Simulation summary

We ran ωB97M-V//ωB97X-D3(BJ) on gaseous Au(PH3) (name: (phosphine)gold) (remark: not checked against measurements) and found that its vertical ionization energy is 6.52 eV, its adiabatic ionization energy is 6.43 eV, its vertical electron affinity is 0.58 eV and its adiabatic electron affinity is 1.34 eV.
When the aqueous conversion of [Co(H3SiO4)2(H2O)4] (octahedral, quartet, ligand bound by 2 O, protonated at O ×6) to [Co(H3SiO4)2(H2O)2] (tetrahedral, quartet, ligand bound by 2 O, protonated at O ×6) (balanced by liquid water; ligand, in any protonation state: silicate) is calculated with ωB97M-V/SMD//B3LYP-D4 with no outer waters (remark: not checked against measurements), the standard Gibbs energy change at 25 °C is 7.0 kJ/mol.
When an O atom (bonded to 1 In, 2 Ga and 1 Zn at 1.86 to 2.43 Å) in amorphous InGaZnO4 (cooled at 270 K/ps) (defect-free, quenched sample 8) is calculated with HSE06 on r2SCAN geometries (remark: such values missed their lab check; a learned potential made the glass), the quadrupole coupling C_Q of ¹⁷O is 3.61 MHz.
When the reaction CH3OH* → CH3O* + H* on Si-terminated MnP-type RhSi(011) (axes b < a < c) is calculated with harmonic transition-state theory on optB88-vdW//rev-vdW-DF2 (remark: the same calculation in rev-vdW-DF2 missed its lab check on barriers), the log10 of the forward rate constant in s⁻¹ (200 °C) is 11.0, the log10 of the forward rate constant in s⁻¹ (300 °C) is 11.3, the log10 of the forward rate constant in s⁻¹ (400 °C) is 11.5, the log10 of the backward rate constant in s⁻¹ (300 °C, per site at unit coverages) is 2.8 and the log10 of the reaction probability per collision from the gas (300 °C) is 0.0.
When N on O's site next to Si on Ga's site in β-Ga2O3 (C2/m) (in its lowest form at each charge) is calculated with DD-r2SCAN (remark: the pair may not be bound; the supercell may bias an open shell's anisotropy; not checked against measurements), the slope of the formation energy with tensile biaxial strain in the (001) plane (charge +1, Fermi level at the valence band top) is 5 meV/% and the slope of the formation energy with tensile strain under uniaxial stress along [100] (charge +1, Fermi level at the valence band top) is -5 meV/%.
We ran ωB97X-D3(BJ) on the homogeneous gas-phase protolytic reaction between IrCl(CO)3 and HCOOH producing Ir(HCOO)(CO)3 and HCl and found that its Ir-Cl distance (reacting bond in the first reactant) is 2.33 Å, its Ir-Cl Mayer bond order (reacting bond in the first reactant) is 0.75, its Hirshfeld charge on the Ir in the first reactant is 0.00 e, its H-O distance (reacting bond in the second reactant) is 0.97 Å and its H-O Mayer bond order (reacting bond in the second reactant) is 0.95.
When the H-transfer step from adsorbed CH3CH2OH to the Cu(111) surface, CH3CH2OH* → CH3CH2O* + H* is calculated with harmonic transition-state theory on optB88-vdW//rev-vdW-DF2 (remark: the same calculation in rev-vdW-DF2 missed its lab check on barriers), the log10 of the forward rate constant in s⁻¹ (200 °C) is 2.3, the log10 of the forward rate constant in s⁻¹ (300 °C) is 4.2, the log10 of the forward rate constant in s⁻¹ (400 °C) is 5.5, the log10 of the backward rate constant in s⁻¹ (300 °C, per site at unit coverages) is 3.6 and the log10 of the reaction probability per collision from the gas (300 °C) is -7.3.
When the vapor-phase elimination of atomic O from MoO(OH) to give Mo(OH) is calculated with CCSD(T)//ωB97X-D3(BJ) (remark: not checked against measurements; some of this molecule's thresholds have a large triples correction), the bond dissociation energy at 0 K is 6.78 eV.
When individual Ti atom on free-standing graphene with a pore-6 defect (six atoms of one ring removed), its 6 edge atoms each decorated with a single F (adsorption site, 72-atom periodic sheet) is calculated with r2SCAN+rVV10, the work function (on the atom's side) is 3.45 eV.
We ran transition-state theory on ωB97M-V//r2SCAN+rVV10 on the reaction O-H* + HfCl4 → O-HfCl3* + HCl (first ligand exchange) on β-Si3N4(0001) bearing 6.0 OH groups and 6.0 NH groups per nm² (periodic surface cell, 1.50 nm²) (remark: r2SCAN+rVV10 missed its lab check on barriers; a lower path may exist; the products lie above the transition state) and found that its log10 of the rate of crossing the barrier in s⁻¹ (from the gas at 1 Torr, per free site, 200 °C) is -0.4, its log10 of the rate of crossing the barrier in s⁻¹ (from the gas at 1 Torr, per free site, 300 °C) is -0.3, its log10 of the rate of crossing the barrier in s⁻¹ (from the gas at 1 Torr, per free site, 400 °C) is -0.3, its log10 of the rate constant of crossing the barrier in s⁻¹ (from the adsorbed state, 100 °C) is -2.7, its log10 of the rate constant of crossing the barrier in s⁻¹ (from the adsorbed state, 200 °C) is 0.4 and its log10 of the rate constant of crossing the barrier in s⁻¹ (from the adsorbed state, 300 °C) is 2.5.
We ran r2SCAN+rVV10 on zb-GaN:Y with Y on 16.7% of cation sites (unstressed, disorder represented by a single Ga40Y8N48 quasirandom cell) (remark: not checked against measurements) and found that its lattice constant a is 4.613 Å.
We ran RPA@PBEsol//r2SCAN+rVV10 on the reaction HCl(g) → HCl(surface, split or whole) on H-capped Si0.5Ge0.5(100)-(2×1) (one H per dimer atom) after uptake of 3.3 HCl per nm² (1.23 nm^2 surface supercell) (remark: r2SCAN+rVV10 missed its lab check on metals; a rebuilt layer, which a real surface needn't reach; one random arrangement of the alloy) and found that its mean reaction energy (from zero up to this coverage) is -0.71 eV.